Calculated properties

Calculations on Mn2ZrTe4 (C2/m) with r2SCAN+rVV10 yield a B/G of 1.80, a v$_{l}$ of 3.59 km/s, a transverse sound velocity of 2.03 km/s, an average elastic wave velocity v$_{m}$ of 2.26 km/s, a Debye temperature T$_{D}$ of 224 K and a minimum phonon thermal conductivity of 0.47 W/mK. Calculations on CaMg$_{2}$Ga$_{4}$ (C2/c, no. 15) with r²SCAN (remark: metallic, and in good metals electrons carry most of the heat) yield a B/G of 1.77, a v$_{l}$ of 4.71 km/s, a transverse sound velocity of 2.67 km/s, an average elastic wave velocity v$_{m}$ of 2.97 km/s, a Debye temperature T$_{D}$ of 322 K and a minimum phonon thermal conductivity of 0.74 W/mK. Calculations on NdMgNi$_{4}$H$_{4}$ (Pmn2$_{1}$, no. 31) with r²SCAN (remark: metallic, and in good metals electrons carry most of the heat) yield a B/G of 2.29, a v$_{l}$ of 5.28 km/s, a transverse sound velocity of 2.78 km/s, an average elastic wave velocity v$_{m}$ of 3.11 km/s, a Debye temperature T$_{D}$ of 429 K and a minimum phonon thermal conductivity of 1.3 W/mK. Calculations on Pr$_{2}$HfS$_{5}$ (Pnma, no. 62) with r²SCAN yield a B/G of 1.94, a v$_{l}$ of 4.87 km/s, a transverse sound velocity of 2.69 km/s, an average elastic wave velocity v$_{m}$ of 3.00 km/s, a Debye temperature T$_{D}$ of 320 K and a minimum phonon thermal conductivity of 0.73 W/mK. With r²SCAN, we obtain for LaRhGa$_{3}$ (I4mm, no. 107) (remark: metallic, and in good metals electrons carry most of the heat) a B/G of 2.80, a v$_{l}$ of 4.23 km/s, a transverse sound velocity of 2.08 km/s, an average elastic wave velocity v$_{m}$ of 2.34 km/s, a Debye temperature T$_{D}$ of 258 K and a minimum phonon thermal conductivity of 0.64 W/mK. Calculations on Hf5RuZn4 (P4/mmm) with r²SCAN (remark: metallic, and in good metals electrons carry most of the heat) yield a B/G of 2.25, a v$_{l}$ of 4.31 km/s, a transverse sound velocity of 2.28 km/s, an average elastic wave velocity v$_{m}$ of 2.55 km/s, a Debye temperature T$_{D}$ of 292 K and a minimum phonon thermal conductivity of 0.73 W/mK. Calculations on CaAg$_{2}$Au$_{4}$Al (R$\bar{3}$m, no. 166) with r²SCAN (remark: metallic, and in good metals electrons carry most of the heat) yield a B/G of 8.52, a v$_{l}$ of 3.07 km/s, a transverse sound velocity of 0.98 km/s, an average elastic wave velocity v$_{m}$ of 1.11 km/s, a Debye temperature T$_{D}$ of 126 K and a minimum phonon thermal conductivity of 0.40 W/mK. Calculations on La2Ru4IrB4 (Fmmm) with r²SCAN (remark: metallic, and in good metals electrons carry most of the heat) yield a B/G of 2.26, a v$_{l}$ of 5.55 km/s, a transverse sound velocity of 2.93 km/s, an average elastic wave velocity v$_{m}$ of 3.27 km/s, a Debye temperature T$_{D}$ of 401 K and a minimum phonon thermal conductivity of 1.1 W/mK. With r²SCAN, we obtain for Mg4RhPtSn2 (P-6m2) (remark: metallic, and in good metals electrons carry most of the heat) a B/G of 1.99, a v$_{l}$ of 4.77 km/s, a transverse sound velocity of 2.61 km/s, an average elastic wave velocity v$_{m}$ of 2.91 km/s, a Debye temperature T$_{D}$ of 323 K and a minimum phonon thermal conductivity of 0.77 W/mK. Calculations on Ni$_{3}$ZnGa$_{3}$ (Ia$\bar{3}$d, no. 230) with r²SCAN (remark: metallic, and in good metals electrons carry most of the heat) yield a B/G of 2.01, a v$_{l}$ of 5.54 km/s, a transverse sound velocity of 3.03 km/s, an average elastic wave velocity v$_{m}$ of 3.38 km/s, a Debye temperature T$_{D}$ of 428 K and a minimum phonon thermal conductivity of 1.2 W/mK. Calculations on Zr$_{2}$RuPtBi$_{2}$ (I$\bar{4}$2d, no. 122) with r²SCAN yield a B/G of 2.42, a v$_{l}$ of 4.34 km/s, a transverse sound velocity of 2.24 km/s, an average elastic wave velocity v$_{m}$ of 2.51 km/s, a Debye temperature T$_{D}$ of 265 K and a minimum phonon thermal conductivity of 0.62 W/mK. Calculations on Ca3Rh2Pd2As4 (P-3m1) with r²SCAN (remark: metallic, and in good metals electrons carry most of the heat) yield a B/G of 2.53, a v$_{l}$ of 4.55 km/s, a transverse sound velocity of 2.31 km/s, an average elastic wave velocity v$_{m}$ of 2.59 km/s, a Debye temperature T$_{D}$ of 282 K and a minimum phonon thermal conductivity of 0.68 W/mK. With r²SCAN, we obtain for TmMoO$_{4}$F (P2$_{1}$/c, no. 14) a B/G of 2.23, a v$_{l}$ of 5.09 km/s, a transverse sound velocity of 2.70 km/s, an average elastic wave velocity v$_{m}$ of 3.02 km/s, a Debye temperature T$_{D}$ of 378 K and a minimum phonon thermal conductivity of 1.0 W/mK. Calculations on Zr$_{6}$Ni$_{7}$Al$_{16}$ (Fm$\bar{3}$m, no. 225) with r²SCAN (remark: metallic, and in good metals electrons carry most of the heat) yield a B/G of 1.41, a v$_{l}$ of 7.20 km/s, a transverse sound velocity of 4.35 km/s, an average elastic wave velocity v$_{m}$ of 4.81 km/s, a Debye temperature T$_{D}$ of 581 K and a minimum phonon thermal conductivity of 1.5 W/mK. With r2SCAN+rVV10, we obtain for indium(III) chloride (C2/m, no. 12) a B/G of 1.82, a v$_{l}$ of 2.92 km/s, a transverse sound velocity of 1.65 km/s, an average elastic wave velocity v$_{m}$ of 1.83 km/s, a Debye temperature T$_{D}$ of 183 K and a minimum phonon thermal conductivity of 0.39 W/mK. With r²SCAN, we obtain for BaGeF6 (R-3) a B/G of 1.61, a v$_{l}$ of 4.07 km/s, a transverse sound velocity of 2.37 km/s, an average elastic wave velocity v$_{m}$ of 2.63 km/s, a Debye temperature T$_{D}$ of 328 K and a minimum phonon thermal conductivity of 0.86 W/mK. With r2SCAN+rVV10, we obtain for Ba$_{3}$SeF$_{3}$ (R$\bar{3}$, no. 148) a B/G of 1.96, a v$_{l}$ of 3.84 km/s, a transverse sound velocity of 2.12 km/s, an average elastic wave velocity v$_{m}$ of 2.36 km/s, a Debye temperature T$_{D}$ of 233 K and a minimum phonon thermal conductivity of 0.49 W/mK. With r2SCAN+rVV10, we obtain for C2H5O3Re (P21/c) a B/G of 2.29, a v$_{l}$ of 2.37 km/s, a transverse sound velocity of 1.24 km/s, an average elastic wave velocity v$_{m}$ of 1.39 km/s, a Debye temperature T$_{D}$ of 189 K and a minimum phonon thermal conductivity of 0.57 W/mK. Calculations on MnSiTe3 (R-3) with r2SCAN+rVV10 (remark: metallic, and in good metals electrons carry most of the heat) yield a B/G of 2.16, a v$_{l}$ of 2.96 km/s, a transverse sound velocity of 1.58 km/s, an average elastic wave velocity v$_{m}$ of 1.77 km/s, a Debye temperature T$_{D}$ of 173 K and a minimum phonon thermal conductivity of 0.37 W/mK. With r2SCAN+rVV10, we obtain for Sr$_{2}$SnBi$_{2}$ (Immm, no. 71) (remark: metallic, and in good metals electrons carry most of the heat) a B/G of 1.77, a v$_{l}$ of 3.17 km/s, a transverse sound velocity of 1.80 km/s, an average elastic wave velocity v$_{m}$ of 2.00 km/s, a Debye temperature T$_{D}$ of 183 K and a minimum phonon thermal conductivity of 0.36 W/mK. With r²SCAN, we obtain for Y$_{5}$Pd$_{4}$Pt (P4/mmm, no. 123) (remark: metallic, and in good metals electrons carry most of the heat) a B/G of 2.90, a v$_{l}$ of 4.23 km/s, a transverse sound velocity of 2.06 km/s, an average elastic wave velocity v$_{m}$ of 2.31 km/s, a Debye temperature T$_{D}$ of 248 K and a minimum phonon thermal conductivity of 0.60 W/mK. With r²SCAN, we obtain for Li4P2O7 (P-1) a B/G of 1.81, a v$_{l}$ of 6.55 km/s, a transverse sound velocity of 3.69 km/s, an average elastic wave velocity v$_{m}$ of 4.11 km/s, a Debye temperature T$_{D}$ of 552 K and a minimum phonon thermal conductivity of 1.6 W/mK. Calculations on YZr4Rh5 (P4/mmm) with r²SCAN (remark: metallic, and in good metals electrons carry most of the heat) yield a B/G of 4.14, a v$_{l}$ of 4.72 km/s, a transverse sound velocity of 2.02 km/s, an average elastic wave velocity v$_{m}$ of 2.28 km/s, a Debye temperature T$_{D}$ of 258 K and a minimum phonon thermal conductivity of 0.70 W/mK. Calculations on Na2AuSn3 (P63/mmc) with r²SCAN (remark: metallic, and in good metals electrons carry most of the heat) yield a B/G of 2.07, a v$_{l}$ of 3.25 km/s, a transverse sound velocity of 1.76 km/s, an average elastic wave velocity v$_{m}$ of 1.96 km/s, a Debye temperature T$_{D}$ of 198 K and a minimum phonon thermal conductivity of 0.43 W/mK.